Computed values

Compound; Method; Remark; Result
AlF3 (10-14)/Sr2Nb2O7 (010) interface; r2SCAN+rVV10 with HSE06 band edges; -; "barrier height for holes going from the film to the substrate -1.96 eV; barrier height for electrons going from the substrate to the film 4.73 eV"
ThOSe (001)/AlAs (100) interface; r2SCAN+rVV10 with HSE06 band edges; -; "barrier height for holes going from the film to the substrate -1.04 eV; barrier height for electrons going from the substrate to the film -1.70 eV"
junction between MgS and ZnCdS (50% Zn), coherently strained to (001)-oriented Zn0.6875Mg0.3125Se; HSE06 + SOC; -; "barrier height for electrons going from the first layer to the second layer -1.033 eV; barrier height for holes going from the first layer to the second layer -0.932 eV; calculated energy gap of the first layer 4.432 eV; calculated energy gap of the second layer 2.466 eV"
Ag3PO4 (110) on a Zn2SnO4 (010) [spinel (110)] substrate; r2SCAN+rVV10; -; "work per unit area to separate the interface into two free surfaces 1.63 J/m²; shortest nearest-neighbour distance across the interface 2.10 Å; interface dipole Δ -0.22 eV"
Cu (110)/MgNb2O6 (010) stack; r2SCAN+rVV10 with HSE06 band edges; this method failed a lab check: a barrier's change between two metals on one substrate; "Schottky barrier Φ_n 1.10 eV; Schottky barrier Φ_p 4.09 eV"
Ag2ZnSnS4 (110)/Ba3Nb2O8 (01-12) interface; r2SCAN+rVV10 with HSE06 band edges; -; "barrier height for holes going from the film to the substrate 1.11 eV; barrier height for electrons going from the substrate to the film -3.76 eV"
BaSiN2 (010)/SrO (100) interface; r2SCAN+rVV10 with HSE06 band edges; -; "barrier height for holes going from the film to the substrate 2.38 eV; barrier height for electrons going from the substrate to the film 1.74 eV"
NbO (110)/InOF (101) stack; r2SCAN+rVV10 with HSE06 band edges; this method failed a lab check: a barrier's change between two metals on one substrate; "Schottky barrier Φ_n -0.68 eV; Schottky barrier Φ_p 3.82 eV"